Computed values

the reaction Ru(Me-amd)2(CO)2* → Ru(Me-amd)(CO)2* + Me-amd* on Ru(0001) precovered with 5.7 NH per nm², 1.59 nm² cell, Me-amd: N,N'-dimethylacetamidinate
functional: optB88-vdW//rev-vdW-DF2
remark: the same calculation in rev-vdW-DF2 missed its lab check on clean surfaces' barriers; the clean surface was searched harder than the layer; it binds differently on the clean surface
transition-state energy relative to that on the clean surface, both referenced to the gas phase: 1.76 eV

cubic LiF in Fm-3m, (111) cleavage, cut between atomic planes 1.15 Å apart, with Li outermost on one side and F on the other
functional: r2SCAN meta-GGA
remark: not checked against measurements; may depend on the slab's thickness
ideal work of separation W_sep to create two unrelaxed surfaces: 10.05 J m-2
unrelaxed cleavage energy per broken bond: 1.44 eV

HfSiO4 in I41/amd, F on O's site next to Y on Hf's site, charge -1, spin 1/2, about Cs symmetry, nucleus: Si with 3 O at 1.63 to 1.64 Å and 1 F at 1.95 Å, with the most spin
functional: DD-PBE0 on HSE06 geometries
remark: this charge is never the stable one
Voronoi spin population of the atom: 0.418 electrons

anatase TiO2(001) surface hydroxylated with 4.7 singly coordinated (terminal) OH per nm², reaction OH* + EtOH → OEt* + H2O (surface group's replacement), 1.28 nm² cell
functional: HSE06-D3(BJ)//r2SCAN+rVV10
remark: not checked against measurements
reactant adsorption energy (negative if bound): -0.84 eV
reaction energy ΔE, separated reactants → separated products: -0.26 eV
ΔE_rxn from the separated reactants to the adsorbed products, prior to desorption: -0.46 eV
energy cost of desorbing the gaseous product from the surface: 0.21 eV

Al_Ga point defect close to the interface of amorphous Al2O3 on amorphous InGaZnO4, 2.2 Å into the amorphous InGaZnO4 from interface 1, at a site bonded to 5 O
functional: HISS
remark: one site in one model; a metastable level in HSE06; includes a wider rearrangement of the stack; the same calculation in HSE06 missed its lab check
(+1/0) charge transition level above the VBM of amorphous InGaZnO4: 1.39 eV

the aqueous cleavage of the Si-O bond of Si(OH)3-OSi(NH2)3 (a cluster model of silicon oxynitride) by water (helped by H3PO4), 3 further explicit waters, etchant at 1 mol/L, associative path
functional: ωB97M-V/SMD//B3LYP-D4
remark: this method missed its lab check
electronic complexation energy (reactant complex minus separated reactants): -94.1 kJ mol⁻¹
ΔE_elec of TS1 (Si–O formation, 2 H transfers) vs. separated reactants: -28.2 kJ mol⁻¹
electronic energy ΔE of the first intermediate (an adduct) with the separated reactants as zero: -48.6 kJ mol⁻¹
second-step (2 H transfers) transition-state electronic energy relative to the reactants at infinite separation: -15.4 kJ mol⁻¹
relative electronic energy of the second intermediate (adduct, separated reactants set to zero): -18.9 kJ mol⁻¹
electronic energy ΔE of the third TS (rupture of the Si–O bond) measured from the isolated reactants: -10.3 kJ mol⁻¹

HfO2, recoiling O atom, monoclinic baddeleyite structure, axes a < b < c, β = 99°, bonded to 3 Hf, 192-atom cell at 0 K, kicked along [-0.48 0.21 1], 46° from pointing at a bonded neighbour, on a line that passes 1.1 Å from the O atom 2.5 Å ahead, one trajectory after a recoil of 88.7 eV
functional: r2SCAN molecular dynamics
remark: the pseudopotentials are a few % off in the closest collision
distance of the primary knock-on atom (PKA) from its initial position at 313.81 fs: 4.46 Å
distance of the primary knock-on atom (PKA) from its initial position at 469.51 fs: 4.34 Å
distance of the primary knock-on atom (PKA) from its initial position at 702 fs: 4.13 Å

amorphous Si2N2O (1.7 NH2, 3.4 OH, 3.4 NH per nm²) with 5.1 HCl per nm² adsorbed, 1.18 nm² cell
functional: r2SCAN+rVV10
remark: a rebuilt layer, which a real surface needn't reach; from a provisional projection; one patch of a glass that a learned potential made; the starting surface has a lower form
mean H-N ICOHP for added H bonded to 1 N: -8.35 eV
ICOBI-derived mean bond order of H–N bonds formed by added H having 1 N in the first coordination shell: 0.78

Rh(hfac)(CO)2 adsorbed on Rh(111) precovered with 11.4 Al per nm², 1.57 nm² cell, hfac: hexafluoroacetylacetonate
functional: rev-vdW-DF2
remark: this method missed its lab check on clean surfaces; the surface itself rearranges; it may split as it lands; the layer has a lower arrangement that the search missed; the search may have missed a lower arrangement of the layer
adsorption energy E_ads (negative = bound): -5.37 eV

outward B diffusion at the (100) facet of ferromagnetic Ni, 1.8 B atoms/nm², from its most stable site up to 2.15 Å deep to that on the surface
functional: BEEF-vdW + harmonic transition-state theory on rescaled rev-vdW-DF2 geometries and vibrations
remark: not checked against measurements; a host atom moved far off its site
log₁₀[k(200 °C)/s⁻¹]: 7.0
log₁₀[k(300 °C)/s⁻¹]: 8.1
log₁₀[k(400 °C)/s⁻¹]: 8.8

ZnSe (space group F-43m) doped with 3.4×10²⁰ cm⁻³ In occupying 1.56% of the Zn sublattice, periodic array of neutral dopants, at the undoped r2SCAN lattice, no spin-orbit coupling
functional: LAK on r2SCAN geometries
remark: not checked against measurements; its carriers are neither clearly free nor bound
mean energy of the majority-spin In s level in the conduction band (above the valence band edge): 2.72 eV
bottom of the majority-spin In s level in the conduction band (above the valence band edge): 2.60 eV
top of the majority-spin In s level in the conduction band (above the valence band edge): 2.79 eV
filling of the majority-spin In s level in the conduction band: 68 %
share on In of the majority-spin In s level in the conduction band: 35 %

monoclinic As2Se3 in C2/m, vanadium dopant on an As site, on the 4i site with 6 Se neighbours at a mean 2.68 Å, with the pure elements as reservoirs
functional: rev-vdW-DF2 with HSE06 band edges
remark: not checked against measurements
midgap formation energy: -1.26 eV
most stable charge state with the Fermi level at midgap: 0.00 e

fcc Al Σ5 (001) twist grain boundary containing O, one solute atom per 0.80 nm²
functional: r2SCAN meta-GGA
remark: this method missed its lab check
lowest segregation energy, referenced to an interstitial site in bulk Al (negative values favour segregation): -0.19 eV

amorphous 1:3:6 indium-gallium-zinc oxide, O atom (bonded to 1 Ga and 3 Zn; 3.64 Å from the defect) at an O vacancy (charge 0; the missing O was bonded to 1 Ga and 3 Zn; nearest metals Ga at 1.6 Å, Zn at 1.6 Å, Zn at 2.1 Å, Zn at 2.4 Å and Ga at 3.4 Å)
functional: LAK on r2SCAN geometries
remark: such values missed their lab check; a learned potential made the glass
¹⁷O quadrupole coupling constant (C_Q): 2.21 MHz

indium dangling bond with two As neighbours and one O neighbour plus an added Cl atom, near an Al2O3/InAs(001) (In-terminated) interface, 0.5 Å into the InAs from interface 2, the lower cation-terminated (001) face of InAs against Al2O3
functional: HISS
remark: one site in one model; a nearby site is lower; a lower state of another sort isn't counted; the site was built around H, so may be tight; a lower structure may be missing; includes a wider rearrangement of the stack; not checked against measurements
Cl BE w.r.t. isolated atom (Fermi level at InAs VB maximum, positive = bound): 1.67 eV
binding energy with respect to free atomic chlorine for a mid-gap Fermi level in InAs (positive means favourable): 1.94 eV
BE w.r.t. free Cl atom (positive = bound, EF at InAs CB edge): 2.22 eV

reactant complex of the gas-phase abstraction Rh(C2H4)2(acac) + Br → Rh(CH3C(O)CHC(CH2)O)(C2H4)2 + HBr, doublet; acac: acetylacetonate
functional: r2SCAN-D4//ωB97X-D3(BJ)
remark: not checked against measurements
relative enthalpy at 298 K (vs. separated reactants): -153.7 kJ mol⁻¹

underdense amorphous InGaZnO4 of density 5.53 g/cm³, O atom (neighbours Ga at 2.01 Å (which has 4 O), In at 2.08 Å (3 O), In at 2.16 Å (5 O), In at 2.16 Å (5 O); 4.01 Å from the defect) at an O vacancy holding one H (charge 0; as H on metal; the missing O was bonded to 2 In, 1 Ga and 1 Zn; nearest metals Ga at 1.8 Å, In at 2.0 Å, In at 2.5 Å, Zn at 2.6 Å and In at 3.2 Å)
functional: HSE06 on r2SCAN geometries
remark: a learned potential made the glass; this form is never the stable one in HSE06
s-channel spin population in the atom's projector augmented-wave sphere: 0.008 electrons
l = 1 projected spin population in the atom's PAW augmentation sphere: 0.070 electrons

non-crystalline Ga2O3, Ga atom (neighbours O at 1.82, 1.86, 1.86 and 1.87 Å; nearest metal Ga at 3.11 Å; 4.95 Å from the defect) at an O vacancy with one H 2.1 Å away (charge 0; as H on metal; the missing O was bonded to 3 Ga; the metals nearest to the vacant site are Ga at 1.1 Å, Ga at 1.8 Å, Ga at 3.0 Å, Ga at 3.5 Å and Ga at 3.7 Å)
functional: LAK on r2SCAN geometries
remark: a learned potential made the glass; this form is never the stable one in HSE06
s-channel spin population in the atom's projector augmented-wave sphere: 0.001 electrons
l = 1 projected spin population in the atom's PAW augmentation sphere: 0.001 electrons
d-orbital spin population in the atom's PAW sphere: 0.000 electrons

α-cristobalite SiO2(101) with 4.9 single silanols per nm², etch step (*O)3SiCl + H2O(g) → (*O)2SiCl(OH) + *OH (H2O breaking the Si-O back bond), 1.63 nm² cell
functional: r2SCAN+rVV10
zero-point contribution to the adsorption energy of the reactant: 0.11 eV

H-terminated Si(111), reaction GeH3SiH3(g) + H* → GeH3* + SiH4(g) (exchange with a surface group; the molecule's Ge atom gives one of its own H atoms to the leaving group, and takes the surface's) at a surface Si atom, 1.15 nm² cell
functional: transition-state theory on HSE06-D3(BJ)//r2SCAN+rVV10 with a ωB97M-V cluster correction
remark: not checked against measurements
log10 k for the surface reaction of the adsorbed reactant (k in s⁻¹, 800 °C): 5.9

reactant complex of the gas-phase silylation MoH2Cp2 + Si2Cl6 → MoH(SiCl3)Cp2 + SiHCl3, singlet
functional: ωB97X-D3(BJ)
Si–H distance (bond formed in the reaction): 3.03 Å
MBO of the Si–H bond that forms in the reaction: 0.03

bixbyite In2O3 in Ia-3, (Mo_In–Va_In) defect complex, charge +1, spin 1/2, on the In site with 6 O at a mean 2.18 Å and the In site with 6 O at a mean 2.19 Å, about C1 symmetry, nucleus: In with 6 O at 2.11 to 2.27 Å, 2.22 Å from the atom with the most spin
functional: HSE06 hybrid DFT
remark: this charge is never the stable one; the isotropic part lacks core polarization
A_iso(¹¹⁵In): -73.1 MHz
anisotropic ¹¹⁵In hyperfine interaction constant b (A∥ = a + 2b): -2.57 MHz

reaction CoCp2(g) + 10 H2O2(g) → Co(s) + 10 CO2(g) + 15 H2(g)
functional: ωB97M(2) with measured sublimation enthalpies
remark: the same calculation in ωB97M-V missed its lab check
ΔH_rxn(298 K): -28.77 eV

a-Ga-Zn-O (cation ratio Ga:Zn = 5:1), O atom (neighbours Ga at 1.87 Å (which has 5 O), Ga at 1.93 Å (5 O), Ga at 1.95 Å (5 O)), defect-free, quenched sample 3, 1 eV broadening, energy scale calibrated to ZnO's measured peak
functional: r2SCAN with half a core hole
remark: such values missed their lab check; a learned potential made the glass
O K-edge absorption onset at a cross section of 0.25 Mb: 532.67 eV
O K-edge XAS intensity-weighted average energy (IWAE, 528–548 eV): 539.39 eV
energy position of peak 1 of 5 in the O K-edge X-ray absorption near-edge structure: 534.4 eV
energy of the 2nd of 5 maxima in the oxygen K-edge X-ray absorption spectrum: 538.0 eV
O K-edge photoabsorption peak location (no. 3 of 5): 540.1 eV
O K-edge XANES peak energy (peak 4 of 5): 542.2 eV